{"compound": "splitting of adsorbed SiH2Cl2 into adsorbed SiHCl2 and one hydrogen adatom on Si-terminated Mo3Si(110) with silicon predeposited at an areal density of 8.9 atoms/nm²", "system": "1.35 nm² cell", "method": "rev-vdW-DF2", "remark": "this method missed its lab check on clean surfaces' barriers", "activation energy from the adsorbed reactant [eV]": 0.28, "activation energy of the reverse reaction from the separately adsorbed products [eV]": 1.12, "saddle-point energy with respect to the gaseous reactant [eV]": -0.16}